1. amorphous InGaZnO4, Zn atom (bonded to 3 O; to 4 O without the defect; 2.16 Å from the defect) at an O vacancy holding one H (charge -1; as H on metal; the missing O was bonded to 1 In, 1 Ga and 1 Zn; nearest metals Ga at 1.4 Å, In at 1.7 Å, Zn at 2.2 Å, Zn at 3.3 Å and In at 3.5 Å): r2SCAN (remark: such values missed their lab check; a learned potential made the glass; metals trap two of the electrons, and in HSE06 such forms are almost never as stable as charge +1) QCC C_Q for Zn-67 50.3 MHz, asymmetry parameter η of the electric field gradient tensor 0.60